Computed values

crystal & space group & functional & frequency of the lowest Γ-point optical mode (negative values denote imaginary frequencies) [cm-1] \\
\hline
hexagonal CrMoTa$_2$N$_4$ & P$\bar{6}$m2 & SevenNet-l3i5 (machine-learned potential) & 26.86 \\